r²SCAN run on In3Mg2Rh in Pmma finished: unscreened free-carrier plasma energy ħω_p = 4.42 eV, minimum Drude plasma frequency over polarization directions = 3.66 eV, lowest plasmon energy = 12.41 eV, plasmonic quality factor −ε_1/ε_2 at 633 nm = 0.16, solar absorptance of an opaque sample = 36 %, visible transmittance T_vis at a film thickness of 10 nm = 15 %